{"compound": "Zr2TcRu", "space_group": "#225", "method": "DFT-r2SCAN", "zirconium 4d occupation number per atom": 3.0, "centroid of the occupied Zr 4d PDOS (EF = 0) [eV]": -2.18, "technetium 4d occupation number per atom": 6.3, "centroid of the occupied Tc 4d PDOS (EF = 0) [eV]": -1.63, "ruthenium 4d occupation number per atom": 7.4, "centroid of the occupied Ru 4d PDOS (EF = 0) [eV]": -2.21}
{"compound": "Zn4Ta2O9", "space_group": "P-1", "method": "DFT-r2SCAN", "elastic modulus c45 [GPa]": -5.7, "elastic modulus c46 [GPa]": 1.7, "elastic modulus c56 [GPa]": 14.1}
{"compound": "BaCaMgBi2", "space_group": "#36", "method": "r2SCAN+rVV10", "elastic modulus c11 [GPa]": 76.0, "elastic modulus c12 [GPa]": 31.1, "elastic modulus c13 [GPa]": 18.7, "elastic modulus c22 [GPa]": 63.4, "elastic modulus c23 [GPa]": 12.5, "elastic modulus c33 [GPa]": 54.2}
{"compound": "YMn2Al2C", "space_group": "#123", "method": "DFT-r2SCAN", "electric field gradient Vzz at Y [×10²¹ V/m²]": 0.30, "EFG asymmetry (Y)": 0.00, "electric field gradient Vzz at Mn [×10²¹ V/m²]": -6.58, "EFG asymmetry (Mn)": 0.37, "Mn quadrupolar coupling magnitude [MHz]": 52.5, "frequency of the uppermost Mn NQR line [MHz]": 15.4}
{"compound": "RbCdNpTe3", "space_group": "P21/m", "method": "r2SCAN+rVV10 shifted to the HSE06 gap", "RI at 589 nm (34° from the c axis)": 2.63, "589 nm refractive index along an indicatrix axis inclined at 51° to a": 3.32, "refractive index n along [010] at λ = 589 nm": 3.41}
{"compound": "Nb4GeC2As", "space_group": "#187", "method": "DFT-r2SCAN", "remark": "metallic, and in good metals electrons carry most of the heat", "B/G ratio": 1.82, "longitudinal elastic wave velocity (vl) [km s⁻¹]": 6.82, "transverse speed of sound [km s⁻¹]": 3.84, "Debye sound velocity vD [km s⁻¹]": 4.28, "Debye characteristic temperature [K]": 524, "glass limit of κ_lat [W m⁻¹ K⁻¹]": 1.4}
{"compound": "Cs2Ag2ZrTe4", "space_group": "C222", "method": "DFT-HSE06", "calculated minimum direct energy gap [eV]": 2.32, "calculated band gap in the presence of spin-orbit coupling [eV]": 1.95, "calculated direct band gap with SOC [eV]": 2.29}
{"compound": "CaCd2In", "space_group": "#63", "method": "DFT-r2SCAN", "reflectance at a wavelength of 450 nm [%]": 68, "reflectance at a wavelength of 550 nm [%]": 68, "reflectance at a wavelength of 633 nm [%]": 64, "reflectance at a wavelength of 650 nm [%]": 64}
{"compound": "Ag2Au3Ga", "space_group": "#15", "method": "DFT-r2SCAN", "silver 4d occupation number per atom": 9.8, "centroid of the occupied Ag 4d PDOS (EF = 0) [eV]": -4.63, "gold 5d occupation number per atom": 9.7, "centroid of the occupied Au 5d PDOS (EF = 0) [eV]": -4.58, "gallium 4s occupation number per atom": 1.4, "centroid of the occupied Ga 4s PDOS (EF = 0) [eV]": -6.71}
{"compound": "Ba3InAl2O8", "space_group": "#12", "method": "DFT-r2SCAN", "⟨V_Bader⟩(Ba) [Å^3]": 23.5, "⟨V_Bader⟩(In) [Å^3]": 11.1, "⟨V_Bader⟩(Al) [Å^3]": 3.5, "⟨V_Bader⟩(O) [Å^3]": 15.6}
{"compound": "CaPtSi2", "space_group": "#63", "method": "DFT-r2SCAN", "Drude plasma energy ħΩ_p [eV]": 3.77, "root-mean-square Fermi velocity [×10⁵ m/s]": 5.57, "product of electrical resistivity ρ and carrier mean free path λ [×10⁻¹⁶ Ω m²]": 21.3, "minimum plasma energy ħω_p [eV]": 2.82, "maximum Drude plasma frequency [eV]": 4.74, "ρλ product along the best axis [×10⁻¹⁶ Ω m²]": 14.6}
{"compound": "YSc7", "space_group": "Immm", "method": "DFT-r2SCAN", "highest spin moment in any atom-centred sphere [μB]": 0.54}
{"compound": "La3Cu2Al2", "space_group": "#71", "method": "DFT-r2SCAN", "volume per atom [Å³/atom]": 25}
{"compound": "Co4Pt5", "space_group": "#139", "method": "DFT-r2SCAN", "m(Co) [μB]": 2.19}
{"compound": "Ba3NiOs2O9", "space_group": "#164", "method": "r2SCAN+U", "mean Bader charge on barium atoms [e]": 1.60, "mean Bader charge on nickel atoms [e]": 1.41, "mean Bader charge on osmium atoms [e]": 2.27, "mean Bader charge on oxygen atoms [e]": -1.19}
{"compound": "CsCuCm2S4", "space_group": "#63", "method": "r2SCAN+rVV10", "highest spin moment in any atom-centred sphere [μB]": 6.65, "relative energy of the lowest-lying non-altermagnetic spin structure (lowest altermagnet taken as zero) [meV per magnetic atom]": -13}
{"compound": "Ni4Cu2Zn", "space_group": "C2/m", "method": "DFT-r2SCAN", "resistivity–mean free path product along the worst axis [×10⁻¹⁶ Ω m²]": 12.8, "transport spin polarization [%]": 67}
{"compound": "Mg3Cu2", "space_group": "#164", "method": "DFT-r2SCAN", "interband contribution to ε2 at 3 eV": 6.7, "interband contribution to ε2 at 5 eV": 2.4}
{"compound": "C5H11NNiO7S", "space_group": "#4", "method": "r2SCAN+rVV10 shifted to the HSE06 gap", "refractive index n (λ → ∞)": 1.65, "optical permittivity ε_opt": 2.73, "index of refraction at 589 nm": 1.67, "static electronic birefringence": 0.057, "Δn at 589 nm": 0.063, "Abbe value": 52}
{"compound": "Ti3Ta2Ge3", "space_group": "#193", "method": "DFT-r2SCAN", "N(EF) with SOC [per eV per atom]": 0.61}
{"compound": "Ca2AuZn2As3", "space_group": "P63/mmc", "method": "DFT-r2SCAN", "N(EF) with SOC [per eV per atom]": 0.03}
{"compound": "Sc2RuGe2", "space_group": "C2/m", "method": "DFT-r2SCAN", "⟨V_Bader⟩(Sc) [Å^3]": 11.9, "⟨V_Bader⟩(Ru) [Å^3]": 21.7, "⟨V_Bader⟩(Ge) [Å^3]": 22.4}
{"compound": "CsMnCr2O8", "space_group": "P-1", "method": "r2SCAN+U", "calculated minimum direct energy gap [eV]": 1.52}
{"compound": "SrBiCuSe3", "space_group": "#11", "method": "r2SCAN+rVV10", "volume per atom [Å³/atom]": 26}